First-principles data

- a-SiO₂ slab with 4.1 surface OH per nm², reaction O-[C2H6ClSi]* + Hf(NMe2)4 → O-Hf(NMe2)3* + [C2H6ClSi]NMe2 (Hf(NMe2)4 = tetrakis(dimethylamido)hafnium) at a full inhibitor layer of dichlorodimethylsilane (bound by SiMe2Cl2 + H* → SiC2H6Cl* + HCl; 2.8 per nm²), 1.45 nm² surface unit cell: r2SCAN+rVV10 (remark: an unconfirmed saddle; one patch of a glass that a learned potential made; the slab has a lower form) Bader charge on the reacting O atom in the transition state -1.68 e, Bader charge on the reacting Si atom in the transition state 2.94 e, Bader charge on the reacting Hf atom in the transition state 2.45 e, Bader charge on the reacting N atom in the transition state -1.23 e